Compound & Space group & Functional & Theoretical minimum vertical gap between the valence and conduction bands [eV] \\
\hline
Sc2YbBa2S6 & No. 15 & HSE06 hybrid DFT & 1.30 \\